Simulation summary

formula & space group & system & method & result \\
\hline
NaAg₈Al₄ & I4/mmm & (100)-oriented surface & DFT (r2SCAN) & surface energy 1.0 J/m2 \\
monoclinic lithium stannate & - & - & DFT (r2SCAN) & magnetic moment 0.0 μB/atom \\